Simulation summary

## 4H-SiC(0001), with one OH on each top Si atom, ordered monolayer of the silanetriol C12H25F3O3Si (O-H* + R-Si(OH)3 → O-Si(OH)2R* + H2O, R = 12,12,12-trifluorododecyl), 3.49 molecules per nm², 2 per cell
BEEF-vdW on rev-vdW-DF2 geometries results
remark: not checked against measurements; on the hexagonally stacked one of this polytype's two terraces; the silanes aren't cross-linked
reaction energy per molecule (from the uncoated surface and the gas, negative if favourable): -0.81 eV